First-principles data

ordered Sn0.375Ge0.625 [Pmm2, #25] | r²SCAN | near-Fermi-level density of states (DOS, window half-width ≈ 0.4 eV): 0.060 states/eV per atom
Ba2AuCu3As4 [C222] | r²SCAN | near-Fermi-level density of states (DOS, window half-width ≈ 0.4 eV): 0.359 states/eV per atom
LaB2C2 [P4/mbm] | r²SCAN | near-Fermi-level density of states (DOS, window half-width ≈ 0.4 eV): 0.183 states/eV per atom
strontium platinum phosphide (SrPt3P) [C2/m, #12], neutral native platinum interstitial (Pt_i), 30-atom cell | WC | near-Fermi-level density of states (DOS, window half-width ≈ 0.4 eV): 0.310 states/eV per atom
intermetallic Co3Ni5 [Pmm2, #25], neutral cobalt vacancy (VCo) (site 1 of 3), 32-atom cell | GGA-PBEsol | near-Fermi-level density of states (DOS, window half-width ≈ 0.4 eV): 1.245 states/eV per atom | spin polarization around the Fermi energy: -64.34 % | largest single-site spin moment (m_max): 1.779 μ_B
intermetallic PdAu [C2/m, #12], neutral oxygen interstitial (O_i), 36-atom cell | GGA-PBEsol | near-Fermi-level density of states (DOS, window half-width ≈ 0.4 eV): 0.808 states/eV per atom
tin germanide (Sn5Ge7) [Cm, #8] | PBEsol+D3 | near-Fermi-level density of states (DOS, window half-width ≈ 0.4 eV): 0.110 states/eV per atom
intermetallic La6Rh2CoAu [R3, #146], neutral lanthanum vacancy (VLa) (site 1 of 2), 30-atom cell | optB86b-vdW | near-Fermi-level density of states (DOS, window half-width ≈ 0.4 eV): 0.836 states/eV per atom